First-principles data

* BaLaPd₂P₂ (P3̄m1, no. 164): HSEsol+SOC calculated band gap 0.00 eV
* Pt2CuAl2 (P3m1): PET-OMat-S (machine-learned potential) elastic constant C44 27.17 GPa, Poisson's ratio (Hill average) 0.390, longitudinal speed of sound in a polycrystal 4.310 km/s, transverse speed of sound in a polycrystal 1.830 km/s, elastic Debye temperature 244.4 K
* SrNi₂Ge (P6₃/mmc, no. 194): HSE (remark: doubtful: it includes the strain energy of another functional's geometry) formation energy -0.43 eV/atom
* MgZnS₂ (R3m, no. 160): PET-OMAD-S+D3(BJ) (machine-learned potential) mean lattice thermal conductivity at 300 K 15.27 W/(m K), lattice thermal conductivity across the c axis at 300 K 16.76 W/(m K), lattice thermal conductivity along the c axis at 300 K 12.30 W/(m K), mean lattice thermal conductivity at 300 K with a single isotope of each element 15.93 W/(m K)